Calculations on the reaction HCl(g) → Cl(surface) + 1/2 H2(g) on initially bare NiSi(010), in the setting Pnma, whose b is the shortest axis, after adsorbing 10.6 Cl per nm² (1.13 nm² cell) with RPBE//r2SCAN+rVV10 (remark: not checked against measurements; a rebuilt layer, which a real surface needn't reach; the starting surface has a lower form) yield a mean reaction energy (from zero up to this coverage) of -0.50 eV.

Calculations on the reaction O(surface) + Cl2(g) → 2 Cl(surface) + 1/2 O2(g) on rearranged form of bare monoclinic HfO2(001), after replacing 2.8 O per nm² by 2 Cl each (1.05 nm² cell) with RPBE//r2SCAN+rVV10 (remark: not checked against measurements; a rebuilt layer, which a real surface needn't reach) yield a mean reaction energy (from zero up to this coverage) of -0.53 eV.

Calculations on the reaction HBr(g) → HBr(surface, split or whole) on initially clean, siloxane-capped alpha-quartz SiO2(0001) after adsorption of 1.4 × 10¹⁴ HBr molecules/cm² (1.44 nm² surface cell) with RPBE//r2SCAN+rVV10 (remark: not checked against measurements; a rebuilt layer, which a real surface needn't reach) yield a mean reaction energy (from zero up to this coverage) of -0.59 eV and a mean reaction energy (from 0.7 per nm² up to this coverage) of -0.57 eV.

Calculations on the reaction 1/2 Cl2(g) → Cl(surface) on initially clean W(110) after adsorption of 4.7 Cl atoms per nm² (0.85 nm² surface cell) with rev-vdW-DF2//r2SCAN+rVV10 (remark: r2SCAN+rVV10 missed its lab check) yield a mean reaction energy (from zero up to this coverage) of -2.82 eV and a mean reaction energy (from 3.5 per nm² up to this coverage) of -2.78 eV.

Calculations on the reaction OH(surface) + 1/2 F2(g) → F(surface) + 1/2 O2(g) + 1/2 H2(g) on hydroxylated α-Al2O3(0001) at 15.3 bridging OH per 100 Å², after replacing 0.7 OH per 100 Å² by F (1.37 nm² surface cell) with rev-vdW-DF2//r2SCAN+rVV10 (remark: not checked against measurements) yield a mean reaction energy (from zero up to this coverage) of -0.98 eV.

With (RPA+rSE)@PBEsol//r2SCAN+rVV10, we obtain for the reaction HCl(g) → HCl(surface, split or whole) on HCl-exposed hydroxylated wurtzite ZnO(0001) surface (initially 5.6 bridging OH per nm², 3.7 HCl per nm² adsorbed) (1.08 nm² surface cell) (remark: not checked against measurements; a rebuilt layer, which a real surface needn't reach; the polar slab has an unscreened field) a mean reaction energy (from zero up to this coverage) of -1.95 eV.

Calculations on the reaction 1/2 F2(g) → F(surface) on initially bare RuAl(110), after adsorbing 12.0 F per nm² (1.00 nm² cell) with RPBE//r2SCAN+rVV10 (remark: r2SCAN+rVV10 missed its lab check; a rebuilt layer, which a real surface needn't reach; r2SCAN+rVV10's magnetism here may be an artefact) yield a mean reaction energy (from zero up to this coverage) of -3.76 eV and a mean reaction energy (from 8.0 per nm² up to this coverage) of -3.86 eV.

With rev-vdW-DF2//r2SCAN+rVV10, we obtain for the reaction O(surface) + H2S(g) → S(surface) + H2O(g) on pristine a-InGaZnO4 after substitution of S for 12.0 O/nm² (1.16 nm² surface cell) (remark: not checked against measurements; a rebuilt layer, which a real surface needn't reach; one patch of a glass that a learned potential made; the slab may be too thin) a mean reaction energy (from zero up to this coverage) of -0.83 eV and a mean reaction energy (from 7.7 per nm² up to this coverage) of -0.58 eV.

Calculations on the reaction 1/2 H2(g) → H(surface) on initially unpassivated silicon (111), 2×2 adatom model with rest atoms, after adsorbing 2.6 hydrogen atoms per nm² (1.53 nm² surface cell) with rev-vdW-DF2//r2SCAN+rVV10 (remark: r2SCAN+rVV10 missed its lab check on metals; a rebuilt layer, which a real surface needn't reach) yield a mean reaction energy (from zero up to this coverage) of -0.88 eV and a mean reaction energy (from 1.3 per nm² up to this coverage) of -1.00 eV.

With RPBE//r2SCAN+rVV10, we obtain for the reaction 1/2 O2(g) → O(surface) on initially bare Cu(100), after adsorbing 3.9 O per nm² (1.01 nm² cell) (remark: r2SCAN+rVV10 missed its lab check) a mean reaction energy (from zero up to this coverage) of -1.58 eV and a mean reaction energy (from 1.0 per nm² up to this coverage) of -1.60 eV.

With RPBE//r2SCAN+rVV10, we obtain for the reaction HBr(g) → HBr(surface, split or whole) on TiO2(110) (rutile, initially clean) + 5.2 HBr(ads) per nm² (1.15 nm² surface cell) (remark: not checked against measurements; sensitive to the slab's thickness) a mean reaction energy (from zero up to this coverage) of -0.09 eV and a mean reaction energy (from 3.5 per nm² up to this coverage) of 0.62 eV.

Calculations on the reaction H2S(g) → S(surface) + H2(g) on initially bare Al(110), after adsorbing 8.9 S per nm² (0.90 nm² cell) with r2SCAN+rVV10 (remark: this method missed its lab check; a rebuilt layer, which a real surface needn't reach) yield a mean reaction energy (from zero up to this coverage) of -1.88 eV.

Calculations on the reaction H(surface) + HI(g) → I(surface) + H2(g) on Ge(111), with one H on each top Ge atom, after replacing 7.2 H per nm² by I (1.25 nm² cell) with RPBE//r2SCAN+rVV10 (remark: r2SCAN+rVV10 missed its lab check on metals) yield a mean reaction energy (from zero up to this coverage) of -0.38 eV and a mean reaction energy (from 4.8 per nm² up to this coverage) of -0.02 eV.

Calculations on the reaction 1/2 N2(g) → N(surface) on initially clean Ir(111) after adsorption of 1.3 N atoms per nm² (0.76 nm² surface cell) with rev-vdW-DF2//r2SCAN+rVV10 (remark: r2SCAN+rVV10 missed its lab check) yield a mean reaction energy (from zero up to this coverage) of -0.29 eV.

Calculations on the reaction NH2(surface) + HCl(g) → Cl(surface) + NH3(g) on AlN(0001) surface with 3/4 ML NH2 and 1/4 ML NH3 atop Al, after substitution of Cl for 3.0 NH2 per nm² (1.00 nm² surface cell) with rev-vdW-DF2//r2SCAN+rVV10 (remark: not checked against measurements; the polar slab has an unscreened field) yield a mean reaction energy (from zero up to this coverage) of -0.96 eV and a mean reaction energy (from 1.0 per nm² up to this coverage) of -0.90 eV.

With rev-vdW-DF2//r2SCAN+rVV10, we obtain for the reaction 1/2 H2(g) → H(surface) on initially clean Pt(111) after adsorption of 3.7 H atoms per nm² (0.80 nm² surface cell) (remark: r2SCAN+rVV10 missed its lab check; r2SCAN+rVV10's magnetism here may be an artefact) a mean reaction energy (from zero up to this coverage) of -0.47 eV and a mean reaction energy (from 1.2 per nm² up to this coverage) of -0.45 eV.

With RPBE//r2SCAN+rVV10, we obtain for the reaction H2O(g) → O(surface) + H2(g) on 4H-SiC(0001), with one H on each top Si atom, after adsorbing 24.4 O per nm² (0.98 nm² cell) (remark: r2SCAN+rVV10 missed its lab check on metals; a rebuilt layer, which a real surface needn't reach; on the hexagonally stacked one of this polytype's two terraces) a mean reaction energy (from zero up to this coverage) of -0.86 eV.

With RPBE//r2SCAN+rVV10, we obtain for the reaction HCl(g) → HCl(surface, split or whole) on initially bare bixbyite Y2O3(111), after adsorbing 1.5 HCl per nm² (1.94 nm² cell) (remark: not checked against measurements) a mean reaction energy (from zero up to this coverage) of -2.61 eV and a mean reaction energy (from 0.5 per nm² up to this coverage) of -2.56 eV.

With r2SCAN+rVV10, we obtain for the reaction O(surface) + F2(g) → 2 F(surface) + 1/2 O2(g) on reconstruction of the F-bearing fluorinated (-111) facet of m-ZrO2, with 1.5 O removed per nm² and 2 F put in place of each (1.33 nm² surface cell) (remark: not checked against measurements; a rebuilt layer, which a real surface needn't reach) a mean reaction energy (from zero up to this coverage) of -4.43 eV.

Calculations on the reaction N(surface) + 3/2 Cl2(g) → 3 Cl(surface) + 1/2 N2(g) on rearranged form of bare β-Si3N4(0001), after replacing 2.7 N per nm² by 3 Cl each (1.50 nm² cell) with RPBE//r2SCAN+rVV10 (remark: not checked against measurements; a rebuilt layer, which a real surface needn't reach; its edge-sharing tetrahedra may be unusually reactive) yield a mean reaction energy (from zero up to this coverage) of -5.99 eV.

Calculations on the reaction F(g) → F(surface) on initially clean Ru(0001) after adsorption of 5.3 F atoms per nm² (0.76 nm² surface cell) with r2SCAN+rVV10 (remark: this method missed its lab check) yield a mean reaction energy (from zero up to this coverage) of -4.19 eV.

With HSE06//r2SCAN+rVV10, we obtain for the reaction HCl(g) → HCl(surface, split or whole) on HCl-modified GaN(0001) (5.7 HCl adsorbed per nm², top Ga initially 75% OH-capped and 25% H2O-capped) (1.05 nm² surface cell) (remark: not checked against measurements; a rebuilt layer, which a real surface needn't reach; the polar slab has an unscreened field; the starting surface has a lower form) a mean reaction energy (from zero up to this coverage) of -1.18 eV and a mean reaction energy (from 3.8 per nm² up to this coverage) of -1.67 eV.

Calculations on the reaction 1/2 Cl2(g) → Cl(surface) on TiN(111), with a full layer of O in the places of the next N, after adsorbing 12.9 Cl per nm² (0.93 nm² surface cell) with rev-vdW-DF2//r2SCAN+rVV10 (remark: not checked against measurements; a rebuilt layer, which a real surface needn't reach) yield a mean reaction energy (from zero up to this coverage) of -1.18 eV and a mean reaction energy (from 9.7 per nm² up to this coverage) of -0.75 eV.

Calculations on the reaction H(surface) + 1/2 F2(g) → F(surface) + 1/2 H2(g) on Si0.5Ge0.5(100)-(2×1), with one H on each dimer atom, after replacing 1.6 H per nm² by F (1.23 nm² cell) with HSE06//r2SCAN+rVV10 (remark: r2SCAN+rVV10 missed its lab check on metals; one random arrangement of the alloy) yield a mean reaction energy (from zero up to this coverage) of -3.76 eV.

Calculations on the reaction H(g) → H(surface) on rearranged bare β-Ga2O3(010) after hydrogen adsorption to a coverage of 14.6 nm⁻² (1.37 nm² surface cell) with rev-vdW-DF2//r2SCAN+rVV10 (remark: not checked against measurements; a rebuilt layer, which a real surface needn't reach) yield a mean reaction energy (from zero up to this coverage) of -2.78 eV.

With RPBE//r2SCAN+rVV10, we obtain for the reaction H(g) → H(surface) on initially bare diamond(100), with symmetric dimers (2×1), after adsorbing 7.9 H per nm² (1.01 nm² cell) (remark: r2SCAN+rVV10 missed its lab check on metals; r2SCAN+rVV10's magnetism here may be an artefact) a mean reaction energy (from zero up to this coverage) of -4.15 eV.

Calculations on the reaction OH(surface) + HCl(g) → Cl(surface) + H2O(g) on surface obtained from hydroxylated MgO(111) (13.1 bridging OH per nm²) by 6.6 OH-to-Cl substitutions per nm² (0.92 nm² surface cell) with HSE06//r2SCAN+rVV10 (remark: not checked against measurements) yield a mean reaction energy (from zero up to this coverage) of 0.17 eV and a mean reaction energy (from 3.3 per nm² up to this coverage) of 0.56 eV.

Calculations on the reaction HCl(g) → Cl(surface) + 1/2 H2(g) on initially bare cubic TaN(100), after adsorbing 20.8 Cl per nm² (0.77 nm² cell) with r2SCAN+rVV10 (remark: not checked against measurements; a rebuilt layer, which a real surface needn't reach; r2SCAN+rVV10's magnetism here may be an artefact; the slab may be too thin; the starting surface has a lower form) yield a mean reaction energy (from zero up to this coverage) of -1.36 eV.

With RPBE//r2SCAN+rVV10, we obtain for the reaction HF(g) → HF(surface, split or whole) on HF/InP(110) (6.1 molecules nm⁻² adsorbed on the clean surface) (1.47 nm² surface cell) (remark: r2SCAN+rVV10 missed its lab check on metals) a mean reaction energy (from zero up to this coverage) of -0.58 eV and a mean reaction energy (from 4.1 per nm² up to this coverage) of -0.32 eV.